formula & case & functional & remark & transition-state Al–C bond length for the bond being broken [Å] & magnitude of the imaginary vibrational wavenumber at the saddle point, slab kept rigid [cm-1] & q$_{Bader}$(ads) at the TS [e] & ZPE correction to E$_a$,fwd [eV] \\
\hline
surface reaction AlH(CH$_3$)$_2$(ads) → AlH(CH$_3$)(ads) + CH$_3$(ads) on Al/Ir-terminated IrAl(110) with preadsorbed Ir at a coverage of 15.6 nm⁻² & 1.02 nm² cell & rev-vdW-DF2 & further bonds break past the saddle & 3.08 & 321 & 1.05 & -0.11 \\